Within r2SCAN+rVV10, CuN₂Ti₄ (Cmcm, #63) is found to have a density ρ of 5.63 g cm⁻³, an energy above the convex hull of competing phases of -2 meV atom⁻¹, an atomisation energy per atom of 6.07 eV/atom and a Fermi-level density of states of 0.48 per eV per atom.
Within r2SCAN, magnesium in an interstitial position in Th3P4-type N₄Zr₃ is found to have a V(host + one Mg atom) − V(host) of 38.2 Å³ and a change in total magnetization of the cell upon insertion of one Mg atom of 0.00 μ_B.
Manganese on the silicon site in 3C-CSi (F-43m, #216) was studied in the study of a defect (r2SCAN, against HSE06's band edges), where its E_form (mid-gap Fermi level, growth conditions favoring the defect) equals 2.09 eV.
Zr7Pt3 (P63mc) was studied in r2SCAN, where its incompressibility equals 114 GPa.
Within r2SCAN, AlCu₃Ti (R-3m, #166) is found to have an incompressibility of 142 GPa.
a (20-21)-oriented GeMnTi surface (P-62m, #189) was studied in r2SCAN, where its surface energy σ equals 1.79 J/m^2.
Within r2SCAN, N₉ScTi₉ (P-1, #2) is found to have an E_f of -1.91 eV/atom.
GeO₄Ti (Cmmm, #65) was studied in HSE06, where its calculated lowest direct bandgap equals 2.91 eV.